Q: What does r²SCAN give for P21/c-phase ZrO₂ with 6.25% of cation sites Y, 6.25% of cation sites Gd and 3.12% of O sites vacant to compensate charge (no applied stress, one SQS realization with cell contents Zr₂₈Y₂Gd₂O₆₂) (remark: not checked against measurements)?
A: The direction-averaged optical permittivity is 4.69.

Task: estimate the LDA result for Hf₀.₅Zr₀.₅O₂ in the tetragonal P42/nmc structure with Y replacing 6.25% of the cations, charge-balanced by vacancies on 1.56% of the O sites (in-plane lattice fixed to the polar phase's (111) plane at +2% biaxial strain, most stable orientation of this phase, one Hf₁₅Zr₁₅Y₂O₆₃ special quasirandom structure) (remark: not checked against measurements; the tetragonal cell is distorted, and is tetragonal only on average).
Answer: direction-averaged optical permittivity 5.25

Task: estimate the PBEsol result for tetragonal (P42/nmc) HfO2 with Ge on 18.8% of the cation sites (stress-free, one quasi-random Hf26Ge6O64 cell) (remark: not checked against measurements; the tetragonal cell is distorted, and is tetragonal only on average).
Answer: direction-averaged optical permittivity 5.01

Q: What does LDA give for Cd-substituted polar orthorhombic Hf₀.₅Zr₀.₅O₂ with Cd on 6.25% of cation sites and 3.12% of the O sites vacant to compensate it (no applied stress, one SQS realization with cell contents Hf₁₅Zr₁₅Cd₂O₆₂) (remark: not checked against measurements)?
A: The direction-averaged optical permittivity is 5.28.

Q: What does r²SCAN give for t-phase Hf₀.₂₅Zr₀.₇₅O₂ (space group P42/nmc) (no applied stress, one SQS realization with cell contents Zr₂₄Hf₈O₆₄) (remark: not checked against measurements)?
A: The direction-averaged optical permittivity is 4.99.

Q: What does r2SCAN+rVV10 give for Zn-substituted polar orthorhombic Hf₀.₅Zr₀.₅O₂ with Zn on 6.25% of cation sites and 3.12% of the O sites vacant to compensate it (no applied stress, one SQS realization with cell contents Hf₁₅Zr₁₅Zn₂O₆₂) (remark: not checked against measurements)?
A: The direction-averaged optical permittivity is 4.81.

Task: estimate the PBEsol result for Hf₀.₅Zr₀.₅O₂ with the monoclinic P21/c structure, Ca acceptors on 6.25% of the cation sublattice, O-site vacancies (3.12%) providing charge compensation (no applied stress, one SQS realization with cell contents Hf₁₅Zr₁₅Ca₂O₆₂) (remark: not checked against measurements).
Answer: direction-averaged optical permittivity 4.98

Q: What does PBEsol give for tetragonal ZrO₂ (P42/nmc) with cation sites 6.25% occupied by Sn and O sites 3.12% vacant, uncompensated (no applied stress, one SQS realization with cell contents Zr₃₀Sn₂O₆₂) (remark: not checked against measurements)?
A: The direction-averaged optical permittivity is 5.76.